Calculated properties

* ZnO, complex of a nitrogen-on-oxygen substitution and a sulfur-on-oxygen substitution, charge 0, spin 1/2, about Cs symmetry, nucleus: Zn with 3 O at 1.96 Å and 1 S at 2.29 Å, 5.22 Å from the atom with the most spin: DFT-HSE06 (remark: the isotropic part lacks core polarization) smallest-magnitude principal value of the ⁶⁷Zn hyperfine tensor 2.30 MHz, ⁶⁷Zn principal hyperfine coupling constant (intermediate in magnitude) 2.48 MHz, largest-magnitude principal value of the ⁶⁷Zn hyperfine tensor 6.57 MHz